Calculated properties

When MoF6* + Si* → MoF5* + SiF* on Mo(321) predosed to 5.4 Si per nm² (in-plane cell area 1.11 nm²) is calculated with harmonic transition-state theory on rev-vdW-DF2 (remark: this method missed its lab check on clean surfaces' barriers; the barrier may be too low, as DFT didn't follow the whole path; DFT didn't follow the whole path; may be too fast, as any rise to the separated fragments isn't counted), the log10 of the forward rate constant in site⁻¹ s⁻¹ at 200 °C and unit coverages is 7.3, the log10 of the forward rate constant in site⁻¹ s⁻¹ at 300 °C and unit coverages is 8.2 and the log10 of the forward rate constant in site⁻¹ s⁻¹ at 400 °C and unit coverages is 8.9.

When the reaction Ir(acac)3* + H* → Ir(acac)2* + Hacac* on Ir(211) precovered with 5.5 H per nm² (1.82 nm² cell, Hacac: acetylacetone (enol), acac: acetylacetonate) is calculated with harmonic transition-state theory on optB88-vdW//rev-vdW-DF2 (remark: the same calculation in rev-vdW-DF2 missed its lab check on clean surfaces' barriers; the barrier may be too high, as the path starts above the reactants' lowest state; the path may rise further; only an estimate, as no saddle converged; may be too fast, as any rise to the separated fragments isn't counted), the log10 of the forward rate constant in site⁻¹ s⁻¹ at 200 °C and unit coverages is -12.6, the log10 of the forward rate constant in site⁻¹ s⁻¹ at 300 °C and unit coverages is -8.4 and the log10 of the forward rate constant in site⁻¹ s⁻¹ at 400 °C and unit coverages is -5.4.

We ran harmonic transition-state theory on r2SCAN+rVV10//rev-vdW-DF2 on the reaction Hf(NH2)Cp2Cl* → Hf(NH2)Cp2* + Cl* on Hf/N-terminated HfN(100) (remark: the same calculation in rev-vdW-DF2 missed its lab check on barriers) and found that its decadic logarithm of the forward rate coefficient in s⁻¹ at 200 °C is 10.4, its decadic logarithm of the forward rate coefficient in s⁻¹ at 300 °C is 10.7 and its decadic logarithm of the forward rate coefficient in s⁻¹ at 400 °C is 11.0.

When CH2C(CH2)NCHCHN* → CH2C(CH2)N* + CHCHN* on Al-terminated NiAl(100) is calculated with harmonic transition-state theory on RPBE//rev-vdW-DF2, the decadic logarithm of the forward rate coefficient in s⁻¹ at 200 °C is 0.9, the decadic logarithm of the forward rate coefficient in s⁻¹ at 300 °C is 3.1, the decadic logarithm of the forward rate coefficient in s⁻¹ at 400 °C is 4.7 and the log10 of the backward rate constant in site⁻¹ s⁻¹ at 300 °C and unit coverages is -11.7.